Simulation summary

melt-quenched amorphous Se0.51Si0.24As0.15Sb0.1 was studied in r²SCAN+rVV10 (remark: a learned potential made the glass), where its density equals 3.893 g/cm³, its Young's modulus equals 17.8 GPa, its mean coordination equals 2.74, its mean bond length equals 2.398 Å and its formation energy equals -0.246 eV/atom.

melt-quenched amorphous In0.63Si0.27Zn0.1Ox was studied in DFT (r2SCAN) (remark: a learned potential made the glass), where its static dielectric constant equals 11.7.

melt-quenched amorphous Ti0.33Nb0.31Si0.3Ta0.06Ox was studied in r²SCAN+rVV10 (remark: a learned potential made the glass), where its density equals 3.669 g/cm³, its Young's modulus equals 68.4 GPa, its mean coordination of the cations equals 4.92, its mean bond length equals 1.843 Å and its formation energy equals -3.01 eV/atom.

Within r²SCAN+rVV10, amorphous Al60Mg34Zr6 oxide (remark: a learned potential made the glass) is found to have a density of 3.247 g/cm³, a Young's modulus of 139 GPa, a mean coordination of the cations of 4.66, a mean bond length of 1.902 Å and a formation energy of -3.17 eV/atom.

Within DFT (r2SCAN), melt-quenched amorphous Se0.84As0.16 (remark: a learned potential made the glass) is found to have a static dielectric constant of 9.76.

melt-quenched amorphous In0.41Sn0.23Ga0.19W0.17Ox was studied in r²SCAN+rVV10 (remark: a learned potential made the glass), where its density equals 6.614 g/cm³, its Young's modulus equals 102 GPa, its mean coordination of the cations equals 5.48, its mean bond length equals 2.038 Å and its formation energy equals -1.91 eV/atom.

Within r²SCAN with HSE06's shift, melt-quenched amorphous silicon boron oxynitride (Si0.8B0.2O1.178N0.481) (remark: a learned potential made the glass) is found to have a calculated Tauc gap of 4.96 eV and a refractive index at 633 nm of 1.614.

melt-quenched amorphous silicon-selenium (40 at.% Si and 60 at.% Se) was studied in r²SCAN with HSE06's shift (remark: a learned potential made the glass), where its refractive index at 1550 nm equals 2.242.

Within DFT (r2SCAN), melt-quenched amorphous alumina (remark: a learned potential made the glass) is found to have a static dielectric constant of 8.03.

melt-quenched amorphous Se0.47As0.3Te0.17Ge0.06 was studied in r²SCAN with HSE06's shift (remark: a learned potential made the glass), where its refractive index at 1550 nm equals 3.060.

Within DFT (r2SCAN), amorphous Hf60La40 oxynitride with 46% N (remark: a learned potential made the glass) is found to have a static dielectric constant of 25.3.

Within DFT (r2SCAN), melt-quenched amorphous silicon magnesium oxynitride (Si0.64Mg0.36O0.769N0.58) (remark: a learned potential made the glass) is found to have a static dielectric constant of 8.31.

Within r²SCAN+rVV10, amorphous Ge oxide (remark: a learned potential made the glass) is found to have a density of 3.565 g/cm³, a Young's modulus of 42.3 GPa, a mean coordination of the cations of 4.06, a mean bond length of 1.752 Å and a formation energy of -1.71 eV/atom.

Within r²SCAN+rVV10, melt-quenched amorphous Al0.62Y0.25Sr0.13Ox (remark: a learned potential made the glass) is found to have a density of 3.850 g/cm³, a Young's modulus of 109 GPa, a mean coordination of the cations of 5.18, a mean bond length of 2.089 Å and a formation energy of -3.40 eV/atom.

Within r²SCAN with HSE06's shift, amorphous Sb19Ge12Te38Se31 (remark: a learned potential made the glass) is found to have a refractive index at 1550 nm of 3.658.

Within DFT (r2SCAN), amorphous Si70Al24La6 oxynitride with 36% N (remark: a learned potential made the glass) is found to have a formation energy of -2.277 eV/atom.